{"formula": "indium aluminum nitride (InAl₂N₃)", "sg": "Cmc2₁, No. 36", "xc": "GLLB-SC", "m_h* (harmonic average over directions) [m0]": 0.639}